The (100) surface of Si4TiZr (No. 51) (7.2 Å thick layer) was studied in PBEsol, where its surface energy per unit area equals 1.79 J/m^2.

The (101) surface of BaCaSb (No. 129) (12.9 Å thick layer) was studied in HSE06 (remark: doubtful: it includes the strain energy of another functional's geometry), where its surface energy per unit area equals 0.43 J/m^2.

The (101) surface of Sr3Ga2O6 (I4/mmm) (11.3 Å film) was studied in HSE06, where its surface energy per unit area equals 0.81 J/m^2.

The (100) surface of FrK2NbO4 (I-42m) (6.5 Å film) was studied in PET-MAD-S 1.6 (machine-learned potential), where its surface energy per unit area equals 0.34 J/m^2.

Within r2SCAN+SOC, the (101) surface of BaFGaSb (No. 129) (8.3 Å thick layer) is found to have a surface energy per unit area of 0.33 J/m^2.

The (010) surface of Ag2InSe2S (Cc) (6.2 Å film) was studied in PET-OMat-S (machine-learned potential), where its surface energy per unit area equals 0.33 J/m^2.

Within HSE06, the (100) surface of CuPt4Sn (No. 12) (8.8 Å thick layer) (remark: doubtful: it includes the strain energy of another functional's geometry) is found to have a surface energy per unit area of 1.43 J/m^2.

The (100) surface of Pb7S5Se2 (No. 2) (8.2 Å thick layer) was studied in HISS (remark: doubtful: it includes the strain energy of another functional's geometry), where its surface energy per unit area equals 0.33 J/m^2.

Within r2SCAN, the (110) surface of Pd2VZn (No. 123) (7.7 Å thick layer) is found to have a surface energy per unit area of 1.78 J/m^2.

Within HSE06, the (11-20) surface of Al2O6W (No. 162) (4.8 Å thick layer) is found to have a surface energy per unit area of 1.13 J/m^2.

Within PBEsol, the (110) surface of CdS2Zn (No. 26) (3.4 Å thick layer) is found to have a surface energy per unit area of 0.33 J/m^2.

The (010) surface of Fe9Ge (C2/m) (6.0 Å film) was studied in HSE06 (remark: doubtful: it includes the strain energy of another functional's geometry), where its surface energy per unit area equals 1.96 J/m^2.

The (110) surface of FePd2Cu (P4/mmm) (5.8 Å film) was studied in PBEsol, where its surface energy per unit area equals 1.97 J/m^2.

The (001) surface of AuHgS (No. 12) (6.5 Å thick layer) was studied in r2SCAN, where its surface energy per unit area equals 0.68 J/m^2.

Within PBEsol, the (110) surface of AgPd5Sc4 (No. 123) (9.3 Å thick layer) is found to have a surface energy per unit area of 1.29 J/m^2.

Within PBEsol, the (100) surface of RbLi2F3 (Immm) (9.6 Å film) is found to have a surface energy per unit area of 0.42 J/m^2.

The (010) surface of AsIn3S3 (No. 8) (8.1 Å thick layer) was studied in rMS-RPBEl (remark: doubtful: it includes the strain energy of another functional's geometry), where its surface energy per unit area equals 0.25 J/m^2.

Within PBEsol, the (11-20) surface of AlAuC2Nb4 (No. 187) (4.7 Å thick layer) is found to have a surface energy per unit area of 2.66 J/m^2.

Within PBEsol, the (11-20) surface of Cd2MgSTe2 (No. 156) (11.0 Å thick layer) is found to have a surface energy per unit area of 0.27 J/m^2.

Within HSE03+SOC, the (110) surface of NbWMo3 (I4mm) (8.9 Å film) (remark: doubtful: it includes the strain energy of another functional's geometry) is found to have a surface energy per unit area of 3.18 J/m^2.

Within PBEsol, the (100) surface of Nb2Si2Ta (No. 127) (13.4 Å thick layer) is found to have a surface energy per unit area of 2.70 J/m^2.

Within r2SCAN, the (11-20) surface of RhTeS2 (R-3m) (5.3 Å film) is found to have a surface energy per unit area of 0.72 J/m^2.

Within HSE12s, the (100) surface of LaNRh2Si2 (No. 139) (6.0 Å thick layer) (remark: doubtful: it includes the strain energy of another functional's geometry) is found to have a surface energy per unit area of 1.94 J/m^2.

Within r2SCAN, the (110) surface of AlMn5Nb4 (No. 123) (8.6 Å thick layer) (remark: doubtful: it includes the strain energy of another functional's geometry) is found to have a surface energy per unit area of 2.06 J/m^2.

The (100) surface of TiCoPtGa (I-4m2) (9.6 Å film) was studied in PET-OMat-S (machine-learned potential), where its surface energy per unit area equals 1.94 J/m^2.

The (001) surface of Co2Fe3 (No. 139) (21.1 Å thick layer) was studied in PBEsol, where its surface energy per unit area equals 3.00 J/m^2.

The (110) surface of CGaV3 (No. 63) (11.3 Å thick layer) was studied in MACE-MPA-0 (machine-learned potential), where its surface energy per unit area equals 2.68 J/m^2.

Within r2SCAN, the (110) surface of AuSn (No. 123) (14.6 Å thick layer) is found to have a surface energy per unit area of 0.43 J/m^2.

The (0001) surface of AlCu2Ni3 (No. 164) (18.5 Å thick layer) was studied in PBEsol, where its surface energy per unit area equals 2.20 J/m^2.

Within r2SCAN, the (110) surface of F6Fr2RhTl (No. 225) (9.8 Å thick layer) is found to have a surface energy per unit area of 0.33 J/m^2.

Within r2SCAN, the (010) surface of Ba2Zn2PAsO (Cm) (6.1 Å film) is found to have a surface energy per unit area of 0.84 J/m^2.

Within r2SCAN+SOC, the (100) surface of La2Pd2Sn (No. 127) (3.9 Å thick layer) is found to have a surface energy per unit area of 1.16 J/m^2.